DFT results

According to ωB97X-D3(BJ), the gas-phase protolysis Co(CH2CHCH2)(CO)3 + H2O2 → Co(OOH)(CO)3 + CH3CHCH2 has a newly formed Co–O bond distance in product 1 of 1.86 Å, a Co-O Mayer BO (bond formed, product 1) of 0.93, a Co Hirshfeld charge (first product) of 0.09 e, a H–C internuclear separation for the new bond in the second-listed product of 1.10 Å and a H–C Mayer bond order in the second product (new bond) of 0.96.

According to ωB97X-D3(BJ), the transition state of the gas-phase ligand exchange Co(acac)2 + Si2H6 → CoH(acac) + CH3C(O)CHC(CH3)OSiH2SiH3 (quartet path; acac: acetylacetonate) has a d(Co–O) of the breaking bond of 2.01 Å, a Co–O Mayer BO (bond being broken) of 0.58, a d(Si–H) of the breaking bond of 1.68 Å, a Si–H Mayer BO (bond being broken) of 0.51, a forming Co–H bond length of 1.72 Å and a Mayer bond order of the forming Co-H bond of 0.43.